Simulation summary

With r2SCAN+rVV10, we obtain for Cs3PdSb [Cmcm] a theoretical density of 4.68 g/cm^3, an energy above the convex hull of competing phases of 67 meV per atom, an E_coh of 2.31 eV per atom and a DOS at the Fermi level of 0.22 per eV per atom.
With r²SCAN, we obtain for CuFe3O6 [P21, #4] a calculated lowest direct bandgap of 0.28 eV.
Calculations on ordered As2Te0.5Se2.5 [P-1, #2] with HSE yield a calculated band-gap energy of 1.80 eV. As measured, As2Te0.5Se2.5 (alloy, amorphous) has an optical gap of 1.13 eV (298 K, photon energy where absorption coefficient is about 8 cm-1, optical transmission).
Calculations on Si2O3(OH)2 [Ccc2] with r2SCAN+rVV10 yield a calculated lowest direct bandgap of 6.31 eV.
Calculations on ordered K1.5Li1.5As [R-3m, #166] with r²SCAN yield a calculated band-gap energy of 1.39 eV.
Calculations on CoNb2NiSn2 [P-4m2, #115] with r²SCAN yield a formation energy per atom of -0.24 eV per atom.
With r²SCAN, we obtain for Ba3GeO [Pnma] a volume of 31.1 Å³ per atom.
Calculations on AsSeBr [P3m1] with diffusion Monte Carlo on cohesion (with LDA's fixed nodes, against r2SCAN+rVV10) yield a ΔE_coh (DMC − DFT) of -0.20 eV per atom.
With r2SCAN+U, we obtain for MgO6Pa2 [Immm, #71] a calculated band-gap energy of 3.14 eV.
Calculations on BBeHf [P63/mmc, #194] with r²SCAN yield a calculated band-gap energy of 0.00 eV.
With LDA against the same mixture, we obtain for CuPd2Sn [Fm-3m, #225] (compare: mixture) a ΔE_LDA vs. competing-phase mixture of 19 meV per atom.
With r2SCAN+U, we obtain for LiAc2FeO6 [Fm-3m] a max. atomic moment of 2.67 μ_B, a magnetization of 0.00 T and an energetic preference for ferromagnetism over the lowest-lying alternative ordering of -12 meV per magnetic atom.
Calculations on AlBeNaP2 [P21/m, #11] with HSE yield a calculated band-gap energy of 2.09 eV.
With r²SCAN, we obtain for Ca3Gd2Nb5N10 [R-3m] (remark: the magnetic order is undecided) an energetic preference for ferromagnetism over the lowest-lying alternative ordering of 0.0 meV per magnetic atom.
With r²SCAN, we obtain for HfZrO4 [Pc] a calculated band-gap energy of 4.53 eV.
Calculations on BaHfSe3 [Pnma, #62] with r2SCAN+rVV10 yield an energy cost of selenium loss to the elemental solid of 2.10 eV per Se atom and a mass fraction released as Se in the first step of 10.7 %.
Calculations on Hf2Ni [Fddd] with GGA-PBE yield a calculated band-gap energy of 0.00 eV. In experiments on Hf2Ni (C16, I4/mcm), the band gap is 0 eV (a metal, no gap).
Calculations on Hg3I2Te2 [I213, #199] with DD-RSH-CAM with spin-orbit coupling yield a calculated DD-RSH-CAM minimum direct gap minus fundamental gap of 0.00 eV.
Calculations on PbPdY [P-62m, #189] with r²SCAN yield a volume of 22.7 Å³ per atom.
Calculations on O4S2Th3 [Pnma, #62] with r2SCAN+rVV10 yield a theoretical density of 9.08 g/cm^3, an energy above the convex hull of competing phases of 137 meV per atom and an E_coh of 7.62 eV per atom.
Calculations on Sr2BiScO6 [P21/c] with r2SCANh yield a volume of 13.7 Å³ per atom.
Calculations on Co4O5Zn [I-4, #82] with r²SCAN yield a magnetic moment per atom of 0.00 μB/atom.
With r²SCAN, we obtain for Rb2LiFeF6 [Fm-3m] a max. atomic moment of 4.03 μ_B, a magnetization of 0.00 T and an energetic preference for ferromagnetism over the lowest-lying alternative ordering of -2 meV per magnetic atom.
With r2SCANh, we obtain for InLiO8W2 [C2/c, #15] a calculated lowest direct bandgap of 4.75 eV, a calculated electronic band gap Eg with SOC included of 4.65 eV, a theoretical density of 7.51 g/cm^3 and an energy above the convex hull of competing phases of 10 meV per atom. Experiment gives InLiO8W2 (C2/c) a density of 7.42 g/cm³ (X-ray density, X-ray diffraction).
With r²SCAN, we obtain for Co2HfTa [Fm-3m, #225] a magnetic moment per atom of 0.73 μB/atom.
Calculations on MoNaS2 [P-1, #2] (gap: HSE06, wavelength: 589, thickness: 500) with r2SCAN with independent particles and HSE06's gap yield a high-frequency dielectric constant ε∞ in the independent-particle approximation of 10.84.
With r²SCAN, we obtain for FePd [P4/nmm] a magnetic moment per atom of 1.70 μB/atom. When FePd (disordered fcc, Fm-3m) is measured, the saturation moment per atom is 1.5 μB (298 K, atomically disordered).
With r²SCAN, we obtain for TiPt [Cmcm] a theoretical density of 12.54 g/cm^3 and a DOS at the Fermi level of 0.25 per eV per atom.
Calculations on CsCuF6 [P42/mcm, #132] with r²SCAN yield a volume of 18.1 Å³ per atom.
Calculations on ordered W0.6Mo0.4Cl3 [C2/m, #12] with r2SCAN+U+rVV10 yield a volume of 24.2 Å³ per atom.
Calculations on CsTc3Te3 [P63/m, #176] with r2SCAN+rVV10 yield a volume of 28.4 Å³ per atom.
With r2SCAN+rVV10, we obtain for Na3CeCl7 [P63mc] (no spin) a formation energy per atom of -2.17 eV per atom.